Calculated properties

Compound & Space group & Case & Theory & Theoretical bandgap [eV] & experimental value \\
\hline
AgCu3Ge4P4S4 & R3m & - & hybrid DFT (HSE06) & 0.49 & - \\
TiTaAl & P63/mmc & (10-10) surface, 11.8 Å film & DFT (r2SCAN) & 0.00 & - \\
RbAgI2 & I-4m2 & (100) surface, 9.0 Å film & hybrid DFT (HSE06) & 3.45 & - \\
calcium nickel phosphide (CaNi2P4) & Fddd & (010) surface plane, 9.2 Å thick film & HISS & 0.00 & - \\
CsAgTeCl6 & P312 & (11-20) surface, 6.9 Å film & hybrid DFT (HSE06) & 3.35 & - \\
cadmium monosulfide & R3m & (11-20) surface plane, 8.2 Å thick film & DFT (PBEsol) & 1.82 & bulk CdS (phase not stated): band gap = 2.42 eV (direct, bulk) \\
sodium lithium beryllium arsenide (NaLiBe2As2) & P-3m1 & (11-20) surface plane, 9.5 Å thick film & sX-LDA & 1.60 & - \\
lead cadmium tin sulfide (Pb3CdSnS5) & R3m & (11-20) surface plane, 6.1 Å thick film & hybrid DFT (HSE06) & 0.68 & - \\
V3Cr2 & I4/mmm & - & hybrid DFT (HSE06) & 0.00 & - \\
intermetallic ZrAuAl2 & Cmcm & (010) surface plane, 15.3 Å thick film & hybrid DFT (HSE06) & 0.00 & - \\
YSc2Pd3 & P4/mmm & - & DFT (PBEsol) & 0.00 & - \\
Nb5Pt4Cu & P4/mmm & (110) surface, 5.9 Å film & hybrid DFT (HSE06) & 0.00 & - \\